DFT results

Within a fit to the RPA's screening (on r2SCAN's bands), ScInS₃ [No. 141] is found to have an inverse range of the screening of 1.25 Å⁻¹.
Within a fit to the RPA's screening (on r2SCAN's bands), famatinite-type In₀.₂₅Ga₀.₇₅P [No. 121] is found to have an inverse range of the screening of 1.23 Å⁻¹.
Zn2SiTe4 [I-42m] was studied in a fit to the RPA's screening (on r2SCAN's bands), where its inverse range of the screening equals 1.16 Å⁻¹.
Within a fit to the RPA's screening (on r2SCAN's bands), lanthanum orthoborate [No. 62] is found to have an inverse range of the screening of 1.43 Å⁻¹.
La₃YS₆ [No. 148] was studied in a fit to the RPA's screening (on r2SCAN's bands), where its inverse range of the screening equals 1.23 Å⁻¹.
Mg₃SeS₂ [No. 9] was studied in a fit to the RPA's screening (on r2SCAN's bands), where its inverse range of the screening equals 1.17 Å⁻¹.
orthorhombic potassium tetrathioantimonate was studied in a fit to the RPA's screening (on r2SCAN's bands), where its inverse range of the screening equals 1.20 Å⁻¹.
CsNaHfTe3 [C2/c] was studied in a fit to the RPA's screening (on r2SCAN's bands), where its inverse range of the screening equals 1.09 Å⁻¹.
TaON [C2/m] was studied in a fit to the RPA's screening (on r2SCAN's bands), where its inverse range of the screening equals 1.33 Å⁻¹.
Sr₃Sc₄O₉ [No. 146] was studied in a fit to the RPA's screening (on r2SCAN's bands), where its inverse range of the screening equals 1.41 Å⁻¹.
Within a fit to the RPA's screening (on r2SCAN's bands), Ba₂ZnMoO₆ [No. 225] is found to have an inverse range of the screening of 1.45 Å⁻¹.
BaGeTeO6 [P-6c2] was studied in a fit to the RPA's screening (on r2SCAN's bands), where its inverse range of the screening equals 1.38 Å⁻¹.
AgBiOTe [No. 129] was studied in a fit to the RPA's screening (on r2SCAN's bands), where its inverse range of the screening equals 1.28 Å⁻¹.
Within a fit to the RPA's screening (on r2SCAN's bands), γ-Ge3N4 [Fd-3m] is found to have an inverse range of the screening of 1.49 Å⁻¹.
YInSe₂ [No. 166] was studied in a fit to the RPA's screening (on r2SCAN's bands), where its inverse range of the screening equals 1.20 Å⁻¹.
Within a fit to the RPA's screening (on r2SCAN's bands), GeSiO4 [I-4] is found to have an inverse range of the screening of 1.32 Å⁻¹.
GeSiSe₃ [No. 12] was studied in a fit to the RPA's screening (on r2SCAN's bands), where its inverse range of the screening equals 1.20 Å⁻¹.
La₃InTe₆ [No. 11] was studied in a fit to the RPA's screening (on r2SCAN's bands), where its inverse range of the screening equals 1.20 Å⁻¹.
Within a fit to the RPA's screening (on r2SCAN's bands), Th₃AsN₃ [No. 148] is found to have an inverse range of the screening of 1.30 Å⁻¹.
Within a fit to the RPA's screening (on r2SCAN's bands), HgBeS₂ [No. 122] is found to have an inverse range of the screening of 1.28 Å⁻¹.
Sr2La2O5 [Cmcm] was studied in a fit to the RPA's screening (on r2SCAN's bands), where its inverse range of the screening equals 1.38 Å⁻¹.
Within a fit to the RPA's screening (on r2SCAN's bands), langasite-type barium niobium gallium silicate is found to have an inverse range of the screening of 1.38 Å⁻¹.
Within a fit to the RPA's screening (on r2SCAN's bands), CdGa₄As₄S [No. 160] is found to have an inverse range of the screening of 1.19 Å⁻¹.
dirubidium pentasulfide [No. 19] was studied in a fit to the RPA's screening (on r2SCAN's bands), where its inverse range of the screening equals 1.22 Å⁻¹.